{"formula": "argutite (GeO2)", "case": "neutral O vacancy (VO), 48-site supercell, μ_O at the O-rich limit", "xc": "GGA-PBEsol", "defect formation energy [eV]": 4.60}
{"formula": "SnSi2Ge3", "sg": "Imm2", "case": "(010) surface, 18.2 Å film, hydrogen-capped", "xc": "LDA", "electron affinity [eV]": 3.48}
{"formula": "hexagonal BiTeCl", "sg": "P63mc", "case": "neutral Te vacancy (VTe), biaxially strained by +1.6% in the (0001) plane (ordered-cell indices), supercell of 24 atoms", "xc": "PBE+D4", "calculated HOMO-LUMO gap [eV]": 0.738}
{"formula": "orthorhombic W3GeSi5", "sg": "Fmm2", "case": "vanadium-for-W substitution (next to 1 Ge and 9 Si), 1 of 9 replaced", "xc": "r2SCAN+SOC", "remark": "doubtful", "near-Fermi-level density of states (DOS, window half-width ≈ 0.4 eV) [states/eV per atom]": 0.170}